Task: estimate the r2SCAN on HSE06 geometries result for a complex of the O vacancy and the O vacancy in low quartz (silicon(IV) oxide) (charge +1, spin 1/2, about C1 symmetry, nucleus: O with 2 Si at 1.61 to 1.64 Å, 1.64 Å from the atom with the most spin, the higher in isotropic coupling's size of 2 such) (remark: this charge is never the stable one).
Answer: quadrupole coupling eQVzz/h of ¹⁷O -5.07 MHz and net spin on the atom (in its Voronoi cell) 0.054 electrons

Q: What does r2SCAN on HSE06 geometries give for a W-on-Hf substitution in m-hafnium(IV) oxide (charge +1, spin 1/2, about C1 symmetry, nucleus: O with 1 W at 2.05 Å and 3 Hf at 2.18 to 2.29 Å, 2.05 Å from the atom with the most spin)?
A: The quadrupole coupling eQVzz/h of ¹⁷O is -2.34 MHz and the net spin on the atom (in its Voronoi cell) is 0.024 electrons.

Q: What does r2SCAN on HSE06 geometries give for a complex of a Si-on-Al substitution and the Al vacancy in α-aluminum(III) oxide (charge -1, spin 1/2, about C1 symmetry, nucleus: O with 4 Al at 1.86 to 2.01 Å, 2.5 Å from the atom with the most spin)?
A: The quadrupole coupling eQVzz/h of ¹⁷O is -1.14 MHz and the net spin on the atom (in its Voronoi cell) is 0.118 electrons.